DFT results

Formula  System  Functional  Remark  Result
TiN(111) terminated by a full O overlayer where the next N plane would sit, with one H per three O  reaction O-H* + Hf(OiPr)4 → O-Hf(OiPr)3* + iPrOH (Hf(OiPr)4 = tetraisopropoxohafnium), in-plane cell area 1.62 nm²  RPBE//r2SCAN+rVV10  r2SCAN+rVV10 missed its lab check on barriers; a lower path may exist  transition-state energy relative to the adsorbed state 0.13 eV; transition-state level, with the zero of energy at the separated reactants 0.10 eV
bare Cu(111) versus amorphous SiO2 with 4.1 OH per nm²  initial uptake of bis(hexafluoroacetylacetonato)copper with no inhibitor, precursor at 10 Pa  transition-state theory on optB88-vdW//r2SCAN+rVV10 (no better than guessing on published processes)  r2SCAN+rVV10 missed its lab check on sticking probabilities; first steps on ideal surfaces, not a film's selectivity; one patch of a glass that a learned potential made; the limits are for a further step that takes 1 s or no time; the slab has a lower form; this approach missed its lab check on selectivity; uptake on Cu(111) may be too high  lower estimate of log10 of the relative uptake rate, Cu(111) vs. SiO2, at T = 150 °C 0.0; lower estimate of log10 of the relative uptake rate, Cu(111) vs. SiO2, at T = 350 °C 0.1; maximum log10 ratio of uptake rates, Cu(111) over SiO2, at 150 °C (upper bound) 1.0; maximum log10 ratio of uptake rates, Cu(111) over SiO2, at 350 °C (upper bound) 1.8
OH-covered wurtzite CoO(0001) (5.7 bridging OH/nm²) as a model for the native oxide on Co  reaction Ru(PhEt)(Et-chd) → Ru(PhEt)* + Et-chd (Ru(PhEt)(Et-chd) = (1-ethyl-1,4-cyclohexadiene)(ethylbenzene)ruthenium), 1.40 nm² surface unit cell, gas-phase pressure of 10 Pa  transition-state theory on r2SCAN+rVV10  this method missed its lab check on sticking probabilities; a lower path may exist; crowded by its periodic images  log10 of net reaction events per site per second at 150 °C, disregarding competing reactions -4.9; log10 of net reaction events per site per second at 250 °C, disregarding competing reactions -4.1; log10 of net reaction events per site per second at 350 °C, disregarding competing reactions -3.6; log10 of net reaction events per site per second at 450 °C, disregarding competing reactions -3.2
clean cobalt (0001) surface  reaction Mo(NtBu)2(NMe2)2 → Mo(NtBu)(NMe2)2* + NtBu* (Mo(NtBu)2(NMe2)2 = bis(tert-butylimido)bis(dimethylamido)molybdenum), 1.47 nm² surface unit cell, gas-phase pressure of 10 Pa  transition-state theory on rev-vdW-DF2//r2SCAN+rVV10  this method missed its lab check on sticking probabilities; a higher saddle may lie on the way  Arrhenius activation energy of the surface reaction starting from the adsorbed state at 250 °C 0.07 eV; decadic logarithm of the rate coefficient in s⁻¹ for reaction out of the adsorbed state at 250 °C 11.4; decadic logarithm of the reverse reaction rate constant, k in s⁻¹, at 250 °C -0.4; log10 of the reactive sticking probability at 250 °C 0.0
clean copper (111) surface  reaction C8H18O3P* → C8H17* + HO3P* at a full inhibitor layer of octylphosphonic acid (bound by OctPO3H2 → PC8H18O3* + ½ H2; 5.4 per nm²), in-plane cell area 1.48 nm²  optB88-vdW//r2SCAN+rVV10  r2SCAN+rVV10 missed its lab check on layers' densities and losses; a higher saddle may lie on the way; a surface atom is also pulled from its site; an unconfirmed saddle; other bonds change too  Ea 2.50 eV
a-HfO2 with a surface OH coverage of 6.7 per nm²  reaction C6H6O3P* + H* → C6H6 + HO3P* at a full inhibitor layer of phenylphosphonic acid (bound by PhPO3H2 + OH* → PC6H5O3* + H* + H2O; 3.3 per nm²), in-plane cell area 1.19 nm²  HSE06-D3(BJ)//r2SCAN+rVV10  r2SCAN+rVV10 missed its lab check on layers' densities and losses; one patch of a glass that a learned potential made; other bonds change too  ΔE_rxn to the adsorbed products 2.37 eV; energy change of reaction, with the gaseous product released from the surface 3.06 eV; ΔE_des (gaseous product) 0.69 eV
La2O3(0001) (hexagonal, hydroxylated, 10.0 OH/nm²)  reaction MoO2Cl2 → MoO2Cl* + Cl* at a full inhibitor layer of aniline (bound by aniline + OH* → C6H6N* + H2O; 3.3 per nm²), 1.20 nm² surface unit cell, gas-phase pressure of 10 Pa  transition-state theory on HSE06-D3(BJ)//r2SCAN+rVV10  not checked against measurements; from a constrained structure, not a true saddle; the constraint may raise the top; the slab has a lower form; the surface has many forms, and lower ones may exist; with estimated vibrations  decadic logarithm of the rate coefficient in s⁻¹ for reaction out of the adsorbed state at 400 °C 6.7
amorphous MoO3 with 4.1 OH per nm² (a model of molybdenum's native oxide)  reaction [C2H5O]* + Ru(tmm)(CO)3 → [C2H5O]Ru(tmm)(CO)2* + CO (Ru(tmm)(CO)3 = tricarbonyl(trimethylenemethane)ruthenium) at a full inhibitor layer of ethanol (bound by EtOH + OH* → C2H5O* + H2O; 3.4 per nm²), less one molecule per cell,, 1.46 nm² cell  r2SCAN+rVV10  not checked against measurements; from a constrained structure, not a true saddle; one patch of a glass that a learned potential made  transition-state level, with the zero of energy at the separated reactants 1.23 eV; transition-state energy relative to the adsorbed state 1.89 eV
bare W(110)  reaction MoCl5 → MoCl5* (between the inhibitors) at a full inhibitor layer of butanethiol (bound by BuSH → C4H9S* + ½ H2; 6.1 per nm²), less one molecule per cell,, 1.48 nm² cell  optB88-vdW//r2SCAN+rVV10  not checked against measurements; the adsorbed precursor is ionized, so this holds only at about one per cell; the inhibitors move aside, over an unknown barrier; the reference layer relaxed to a lower form; the top may be a constrained point on the way into the layer  transition-state energy relative to the adsorbed state 0.69 eV
amorphous WO3 with 4.1 OH per nm² (a model of tungsten's native oxide), carrying the product of O-H* + Mo(MeCp)(CO)2(NO) → O-Mo(CO)2(NO)* + MeCpH  H2 adsorbed, 1.46 nm² surface unit cell, gas-phase pressure of 10 Pa  transition-state theory on rev-vdW-DF2//r2SCAN+rVV10  not checked against measurements; includes a rearrangement of the surface; one patch of a glass that a learned potential made; the precursor's own reaction is doubtful  log10 of the equilibrium fractional coverage of the molecular (non-dissociated) precursor state at 250 °C, ignoring its reactions -7.1
a-SiO2 with a surface OH coverage of 4.1 per nm²  H2 adsorbed on a full inhibitor layer of butyl(dimethylamino)dimethylsilane (bound by SiMe2(nBu)(NMe2) + H* → SiC6H15* + C2H7N; 2.1 per nm²), 1.45 nm² surface unit cell, gas-phase pressure of 10 Pa  transition-state theory on ωB97M-V//r2SCAN+rVV10  r2SCAN+rVV10 missed its lab check on layers' densities and losses; one patch of a glass that a learned potential made; the slab has a lower form  log10 of the equilibrium fractional coverage of the molecular (non-dissociated) precursor state at 250 °C, ignoring its reactions -9.2
Si(110), with one H on each top Si atom versus amorphous SiO2 with 4.1 OH per nm²  initial uptake of MoOCl4 with no inhibitor, precursor at 10 Pa  transition-state theory on r2SCAN+rVV10 (no better than guessing on published processes)  this method missed its lab check on sticking probabilities; first steps on ideal surfaces, not a film's selectivity; one patch of a glass that a learned potential made; the slab has a lower form; this approach missed its lab check on selectivity; uptake on H-terminated Si(110) may be too low  uptake-rate ratio, H-terminated Si(110) over SiO2, as log10, at 400 °C -6.0; uptake-rate ratio, H-terminated Si(110) over SiO2, as log10, at 550 °C -4.3
amorphous Ta2O5 with 4.7 OH per nm², carrying the product of O-H* + Ru(EtCp)(NC4H4) → O-Ru(EtCp)* + pyrrole  reaction Ru(EtCp)* + H2 → RuH* + EtCpH, 1.27 nm² cell, gas at 10 Pa  transition-state theory on ωB97M-V//r2SCAN+rVV10  not checked against measurements; a lower path may exist; one patch of a glass that a learned potential made; the slab has a lower form  Arrhenius activation energy of the surface reaction starting from the adsorbed state at 250 °C 1.70 eV; decadic logarithm of the rate coefficient in s⁻¹ for reaction out of the adsorbed state at 250 °C -3.8; decadic logarithm of the reverse reaction rate constant, k in s⁻¹, at 250 °C 5.0; log10 of forward reaction events per site per second at 250 °C, disregarding the reverse reaction -10.6
clean ruthenium (0001) surface  bis(diethylamino)silane adsorbed on a full inhibitor layer of butanethiol (bound by BuSH → C4H9S* + ½ H2; 5.7 per nm²), less one molecule per cell,, 1.57 nm² surface unit cell, gas-phase pressure of 10 Pa  transition-state theory on optB88-vdW//r2SCAN+rVV10  not checked against measurements; with estimated vibrations  log10 of the equilibrium fractional coverage of the molecular (non-dissociated) precursor state at 250 °C, ignoring its reactions -7.0
a-Al2O3 with a surface OH coverage of 7.2 per nm²  reaction C8H11O3Si* + H2 → C8H12O3Si + H* at a full inhibitor layer of trimethoxy(phenyl)silane (bound by SiPh(OMe)3 + H* → SiC8H11O2* + CH4O; 1.8 per nm²), 1.11 nm² surface unit cell, gas-phase pressure of 10 Pa  transition-state theory on HSE06-D3(BJ)//r2SCAN+rVV10  r2SCAN+rVV10 missed its lab check on layers' densities and losses; one patch of a glass that a learned potential made; other bonds change too; the slab has a lower form; with estimated vibrations  Ea for desorption of the gaseous product (Arrhenius, 250 °C) 1.77 eV; log10 of the rate coefficient for desorption of the gaseous product in s⁻¹ at 250 °C 4.1
GaN(0001) surface terminated by OH on three quarters of the top Ga and by H2O on the remaining quarter  reaction O-H* + MoO2Cl2 → O-MoOCl2(OH)*, in-plane cell area 1.05 nm²  r2SCAN+rVV10  this method missed its lab check on barriers; includes a rearrangement of the surface; other bonds change too; the polar slab has an unscreened field; the slab has a lower form  transition-state energy relative to the adsorbed state 0.89 eV